Calculated properties

We ran MS2 on jadarite LiNaHSiB₃O₈ and found that its bulk modulus B is 58 GPa.

We ran LDA on KPb₂Cl₅ (potassium lead chloride) [P2₁/c, no. 14] and found that its bulk modulus B is 32 GPa.